DFT results

Co2Ru3Ga3 [R3m] by r²SCAN → work of adhesion to MgO(001) by r2SCAN 1.89 J/m², wetting ratio with MgO(001) by r2SCAN 0.40
Y2Si [I4/mmm], partner: MgO(001), face: (0 0 1) by r²SCAN → work of adhesion to MgO(001) by r2SCAN 0.53 J/m²
CaBi2 [Cmcm] by r²SCAN → work of adhesion to MgO(001) by r2SCAN 0.21 J/m², energy of the interface with MgO(001) by r2SCAN 1.24 J/m², wetting ratio with MgO(001) by r2SCAN 0.30
In4BiAs3 [P-43m] by r²SCAN → work of adhesion to MgO(001) by r2SCAN 0.12 J/m², wetting ratio with MgO(001) by r2SCAN 0.13
Zr4MnCu [P4/mcc] by r²SCAN → work of adhesion to MgO(001) by r2SCAN 1.13 J/m², wetting ratio with MgO(001) by r2SCAN 0.32
HfZn5 [Cmmm] by r²SCAN → work of adhesion to MgO(001) by r2SCAN 0.78 J/m²
Pd3Te2 [Cmcm] by r²SCAN → work of adhesion to MgO(001) by r2SCAN 0.15 J/m², energy of the interface with MgO(001) by r2SCAN 1.52 J/m², wetting ratio with MgO(001) by r2SCAN 0.13
Li2CuSn [F-43m], partner: MgO(001), face: (1 0 0) by r²SCAN → work of adhesion to MgO(001) by r2SCAN 1.02 J/m²
W2B [I4/mcm], partner: MgO(001), face: (0 0 1) by r²SCAN → work of adhesion to MgO(001) by r2SCAN 1.35 J/m²
V4MoMn [P4/mmm], partner: MgO(001), face: (1 1 0) by r²SCAN → work of adhesion to MgO(001) by r2SCAN 0.96 J/m²
VNi9Al2 [P4/mmm] by r²SCAN → work of adhesion to MgO(001) by r2SCAN 0.66 J/m²
WSi [P213], partner: MgO(001) by r²SCAN → work of adhesion to MgO(001) by r2SCAN 0.66 J/m²
Fe3Rh2Ga3 [R3m], partner: MgO(001), face: (1 0 4) by r²SCAN → work of adhesion to MgO(001) by r2SCAN 1.37 J/m², wetting ratio with MgO(001) by r2SCAN 0.35
BaAg2In5 [Immm] by r²SCAN → work of adhesion to MgO(001) by r2SCAN 0.28 J/m², energy of the interface with MgO(001) by r2SCAN 1.30 J/m², wetting ratio with MgO(001) by r2SCAN 0.29
LiCu3 [I4/mmm] by r²SCAN → work of adhesion to MgO(001) by r2SCAN 0.51 J/m², wetting ratio with MgO(001) by r2SCAN 0.19
hcp Y by r²SCAN → work of adhesion to MgO(001) by r2SCAN 0.69 J/m², energy of the interface with MgO(001) by r2SCAN 1.50 J/m², wetting ratio with MgO(001) by r2SCAN 0.32
orthorhombic Cr2B by r²SCAN → work of adhesion to MgO(001) by r2SCAN 1.42 J/m², energy of the interface with MgO(001) by r2SCAN 2.76 J/m², wetting ratio with MgO(001) by r2SCAN 0.23